First-principles data

Ag12InAl3 (P4/mmm), neutral Ag vacancy (site 1 of 5), 32-atom cell | DFT-PBEsol | electronic density of states near the Fermi level (within about 0.4 eV): 0.323 states/eV per atom
rhombohedral YPdAu$_4$ (R3m, no. 160), $\mathrm{In_{Au}}$ center (6-fold site), 1 in 16 | DFT (LDA) | electronic density of states near the Fermi level (within about 0.4 eV): 0.427 states/eV per atom
tetragonal CaHfIr (P4/nmm, no. 129), $\mathrm{Ti_{Hf}}$ center, 1 in 8 | DFT-PBEsol | electronic density of states near the Fermi level (within about 0.4 eV): 0.897 states/eV per atom
orthorhombic Sc$_8$C$_4$S$_2$TeSe (Imm2, no. 44) | BEEF-vdW | electronic density of states near the Fermi level (within about 0.4 eV): 0.160 states/eV per atom
rhombohedral BiInNi$_2$O$_6$ (R3, no. 146) | v2-sregTM | electronic density of states near the Fermi level (within about 0.4 eV): 0.414 states/eV per atom
TiMoSeTe3 (P3m1) | LAK | electronic density of states near the Fermi level (within about 0.4 eV): 0.326 states/eV per atom
L21 MnFe$_2$Si, $\mathrm{Au_{Fe}}$ center, 1 in 16 | TM | electronic density of states near the Fermi level (within about 0.4 eV): 0.742 states/eV per atom | spin polarization ratio near the Fermi energy: 84.19 % | net μ$_{spin}$ per cell: 27 μ_B | maximum site-projected spin moment: 2.563 μ_B
monoclinic Nb$_3$WMo$_6$ (P2$_1$/m, no. 11) | DFT-r2SCAN | electronic density of states near the Fermi level (within about 0.4 eV): 0.498 states/eV per atom
orthorhombic La$_2$RuN$_3$ (Immm, no. 71), $\mathrm{V_{N}}^{×}$ center (next to 2 Ru), 30-atom cell | r2SCAN+SOC | electronic density of states near the Fermi level (within about 0.4 eV): 0.518 states/eV per atom
Fr3As (P63/mmc), neutral As vacancy, 24-atom cell | DFT-r2SCAN | electronic density of states near the Fermi level (within about 0.4 eV): 0.385 states/eV per atom
tetragonal NbWMo$_2$Si$_8$ (P4/mmm, no. 123), $\mathrm{V_{Si}}^{×}$ center (next to 4 Mo, 1 Nb and 5 Si), 48-atom cell | DFT-PBEsol | electronic density of states near the Fermi level (within about 0.4 eV): 0.293 states/eV per atom
tetragonal Fe$_2$TlS$_2$ (I4/mmm, no. 139) | r2SCAN+SOC | electronic density of states near the Fermi level (within about 0.4 eV): 0.467 states/eV per atom
tetragonal LaRhSn$_5$ (P4/mmm, no. 123), $\mathrm{Ga_{Sn}}$ center (11-fold site), 1 in 20 | r2SCAN+rVV10 (remark: doubtful: the cells may differ in a second way, such as a distortion that only some of them made, so their differences needn't come from the stated change) | electronic density of states near the Fermi level (within about 0.4 eV): 0.357 states/eV per atom
tetragonal Ca$_2$Ir$_4$Ga$_3$Al (P$\bar{4}$m2, no. 115) | DFT-PBEsol | electronic density of states near the Fermi level (within about 0.4 eV): 0.425 states/eV per atom
tetragonal YRh$_5$SnP$_2$ (P4/mmm, no. 123), $\mathrm{V_{P}}^{×}$ center, 36-atom cell | HISS | electronic density of states near the Fermi level (within about 0.4 eV): 0.354 states/eV per atom
orthorhombic Ba$_6$Mg$_5$Ag (Cmmm, no. 65) | DFT-r2SCAN | electronic density of states near the Fermi level (within about 0.4 eV): 0.919 states/eV per atom
TiSn3S4Te4 (C2/m) | r2SCAN+D3(BJ) | electronic density of states near the Fermi level (within about 0.4 eV): 0.336 states/eV per atom
Ni3ZnC (Pm-3m) | MN15-L | electronic density of states near the Fermi level (within about 0.4 eV): 0.665 states/eV per atom
Zr2MoFe3 (R-3m), Nb substituting for Zr, 1 in 12 | DFT-PBEsol (remark: doubtful: it relaxed to a cell whose proportions differ from the given one's by over 8%) | electronic density of states near the Fermi level (within about 0.4 eV): 1.034 states/eV per atom | net μ$_{spin}$ per cell: 0.027 μ_B | maximum site-projected spin moment: 1.140 μ_B
tetragonal Fe$_{14}$AlSi (P4/mmm, no. 123) | r2SCAN+rVV10 | electronic density of states near the Fermi level (within about 0.4 eV): 0.581 states/eV per atom | spin polarization ratio near the Fermi energy: -38.81 % | maximum site-projected spin moment: 2.803 μ_B
monoclinic FeAs$_4$ (C2/m, no. 12), $\mathrm{C_{As}}$ center (next to 3 As and 1 Fe), 1 in 24 | DFT-PBEsol | electronic density of states near the Fermi level (within about 0.4 eV): 0.488 states/eV per atom
tetragonal FePd$_9$Ag$_2$ (P4/mmm, no. 123), $\mathrm{Ag_{Pd}}^{×}$ center (site 1 of 4), 24-atom cell | MS0 | electronic density of states near the Fermi level (within about 0.4 eV): 0.776 states/eV per atom | spin polarization ratio near the Fermi energy: -25.26 % | net μ$_{spin}$ per cell: 11.29 μ_B | maximum site-projected spin moment: 3.462 μ_B
hexagonal Pt$_2$B (P6$_3$/mmc, no. 194), $\mathrm{Co_{Pt}}$ center, 1 in 16 | DFT-HSE06 | electronic density of states near the Fermi level (within about 0.4 eV): 0.329 states/eV per atom | spin polarization ratio near the Fermi energy: -0.72 % | maximum site-projected spin moment: 2.599 μ_B
tetragonal Ta$_4$RhCo (P4/mcc, no. 124), $\mathrm{Al_{Co}}$ center, 1 in 4 | DFT-r2SCAN | electronic density of states near the Fermi level (within about 0.4 eV): 0.822 states/eV per atom